{"compound": "Co2FeAl", "space_group": "Fm-3m", "method": "DFT-PBEsol", "remark": "doubtful", "density of states within about 0.2 eV of the Fermi level [states/eV per atom]": 0.279, "spin polarisation near the Fermi level [%]": 56.82}
{"compound": "tungsten molybdenum rhenium sulfide (WMo2ReS8)", "space_group": "Pm, #6", "system": "nanosheet, 1 layer", "method": "DFT (LDA)", "density of states within about 0.2 eV of the Fermi level [states/eV per atom]": 0.538}
{"compound": "manganese platinum antimonide (MnPtSb)", "system": "(110) slab, about 11 Å thick", "method": "DFT-PBEsol", "density of states within about 0.2 eV of the Fermi level [states/eV per atom]": 0.428, "spin polarisation near the Fermi level [%]": 34.97, "largest spin moment on one atom [μB]": 3.910}
{"compound": "Ba-Al compound BaAl4", "space_group": "I4/mmm, #139", "system": "(100) surface, 9.1 Å film", "method": "DFT-PBE", "density of states within about 0.2 eV of the Fermi level [states/eV per atom]": 0.490}
{"compound": "Nb-W compound NbW2", "space_group": "Fmmm, #69", "system": "(010) surface, 9.1 Å film", "method": "DFT-PBE", "density of states within about 0.2 eV of the Fermi level [states/eV per atom]": 0.834}
{"compound": "hcp Ni", "space_group": "P63/mmc", "system": "(10-10) surface, 6.4 Å film", "method": "vdW-DF-cx", "density of states within about 0.2 eV of the Fermi level [states/eV per atom]": 1.937, "spin polarisation near the Fermi level [%]": -83.91, "largest spin moment on one atom [μB]": 0.697}
{"compound": "lanthanum palladium antimonide (LaPd2Sb2)", "space_group": "P4/nmm, #129", "method": "DFT (LDA)", "density of states within about 0.2 eV of the Fermi level [states/eV per atom]": 0.355}
{"compound": "indium antimonide (InSb)", "space_group": "Imm2, #44", "system": "(100) surface, 8.4 Å film", "method": "DFT-PBEsol", "remark": "doubtful", "density of states within about 0.2 eV of the Fermi level [states/eV per atom]": 0.498}
{"compound": "Ag", "space_group": "R-3m", "system": "(0001) surface, 4.9 Å film", "method": "rev-vdW-DF2", "remark": "doubtful", "density of states within about 0.2 eV of the Fermi level [states/eV per atom]": 0.299}
{"compound": "Pd-Al compound PdAl", "system": "(001) slab, about 7 Å thick, with Pt for the outermost Al", "method": "DFT-PBEsol", "density of states within about 0.2 eV of the Fermi level [states/eV per atom]": 0.431}
{"compound": "TiCo", "space_group": "Pm-3m", "system": "(110) surface, 4.1 Å film", "method": "DFT-PBEsol", "remark": "doubtful", "density of states within about 0.2 eV of the Fermi level [states/eV per atom]": 0.953, "largest spin moment on one atom [μB]": 0.000}
{"compound": "CaGe2MgSi2", "space_group": "R3m, #160", "method": "DFT-r2SCAN", "density of states within about 0.2 eV of the Fermi level [states/eV per atom]": 0.163}
{"compound": "Lu2Pd2In", "space_group": "P4/mbm", "system": "(100) surface, 7.5 Å film", "method": "DFT-PBE", "remark": "doubtful", "density of states within about 0.2 eV of the Fermi level [states/eV per atom]": 0.662}
{"compound": "iron (Fe)", "space_group": "Fm-3m, #225", "system": "(001) surface, 18.7 Å film", "method": "DFT-PBE", "remark": "doubtful", "density of states within about 0.2 eV of the Fermi level [states/eV per atom]": 1.840}
{"compound": "Cu-Al compound CuAl6", "space_group": "C2/m, #12", "method": "DFT-PBE", "density of states within about 0.2 eV of the Fermi level [states/eV per atom]": 0.377}
{"compound": "4Hc-tantalum diselenide", "system": "nanosheet, 4 layers", "method": "PBE+D3(BJ)", "density of states within about 0.2 eV of the Fermi level [states/eV per atom]": 0.773}
{"compound": "hexagonal niobium disilicide", "system": "(0001) surface, 10.9 Å film", "method": "DFT-r2SCAN", "density of states within about 0.2 eV of the Fermi level [states/eV per atom]": 0.720}
{"compound": "CuS2", "space_group": "Pa-3", "system": "(001) surface, 11.4 Å film", "method": "r²SCAN+rVV10", "density of states within about 0.2 eV of the Fermi level [states/eV per atom]": 0.440}
{"compound": "C2MoSi", "space_group": "P3m1, #156", "system": "(11-20) surface, 6.2 Å film", "method": "DFT-PBEsol", "density of states within about 0.2 eV of the Fermi level [states/eV per atom]": 0.353}
{"compound": "Ni-Ga-Bi compound Ni2GaBi", "space_group": "Pmn21, #31", "system": "(100) surface, 6.1 Å film", "method": "DFT-PBE", "density of states within about 0.2 eV of the Fermi level [states/eV per atom]": 0.727}
{"compound": "MoSeTe", "space_group": "P21/m, #11", "system": "nanosheet, 1 layer", "method": "DFT (LDA)", "density of states within about 0.2 eV of the Fermi level [states/eV per atom]": 0.339}
{"compound": "Mn-Fe compound MnFe", "space_group": "Pm-3m, #221", "method": "DFT-PBEsol", "density of states within about 0.2 eV of the Fermi level [states/eV per atom]": 1.137, "mean Fermi velocity [10⁵ m/s]": 3.124, "spin polarisation near the Fermi level [%]": 50.54, "largest spin moment on one atom [μB]": 1.622}
{"compound": "aluminum diboride (AlB2)", "space_group": "P6/mmm, #191", "system": "(11-20) surface, 7.5 Å film", "method": "DFT-PBE", "density of states within about 0.2 eV of the Fermi level [states/eV per atom]": 0.175}
{"compound": "WC-type NbN", "space_group": "P-6m2", "system": "(11-20) surface, 7.3 Å film", "method": "DFT-PBEsol", "density of states within about 0.2 eV of the Fermi level [states/eV per atom]": 0.552}
{"compound": "ordered Zr0.5Ti0.5Si", "space_group": "Pmc21, #26", "system": "(010) surface, 10.3 Å film", "method": "DFT-PBEsol", "density of states within about 0.2 eV of the Fermi level [states/eV per atom]": 0.721}
{"compound": "Cu-Fe compound CuFe", "space_group": "R-3m, #166", "system": "(11-20) surface, 6.2 Å film", "method": "DFT-PBEsol", "density of states within about 0.2 eV of the Fermi level [states/eV per atom]": 0.871, "spin polarisation near the Fermi level [%]": -62.12, "largest spin moment on one atom [μB]": 2.830}
{"compound": "body-centered cubic strontium", "system": "(001) surface, 21.0 Å film", "method": "DFT-PBEsol", "remark": "doubtful", "density of states within about 0.2 eV of the Fermi level [states/eV per atom]": 1.305}
{"compound": "B33 ZrNi", "space_group": "Cmcm", "system": "(110) surface, 12.5 Å film", "method": "PW91", "density of states within about 0.2 eV of the Fermi level [states/eV per atom]": 0.815}
{"compound": "BC5Li", "system": "(010) slab, about 12 Å thick ({10-10} on the underlying hexagonal axes), with Si for the outermost C", "method": "DFT (LDA)", "density of states within about 0.2 eV of the Fermi level [states/eV per atom]": 0.047}
{"compound": "V-Co compound VCo3", "space_group": "I4/mmm, #139", "system": "(100) surface, 6.9 Å film", "method": "DFT (LDA)", "remark": "doubtful", "density of states within about 0.2 eV of the Fermi level [states/eV per atom]": 1.435, "spin polarisation near the Fermi level [%]": -26.03, "largest spin moment on one atom [μB]": 1.325}
{"compound": "1T-titanium ditelluride", "system": "nanosheet, 2 layers", "method": "r²SCAN+D3(BJ)-ATM+SOC", "density of states within about 0.2 eV of the Fermi level [states/eV per atom]": 0.416}
{"compound": "Ir-Co-Ni compound IrCo2Ni", "space_group": "Pmmm, #47", "method": "DFT-r2SCAN", "remark": "not the ground state", "density of states within about 0.2 eV of the Fermi level [states/eV per atom]": 1.011, "mean Fermi velocity [10⁵ m/s]": 3.028, "spin polarisation near the Fermi level [%]": -51.89, "largest spin moment on one atom [μB]": 2.064}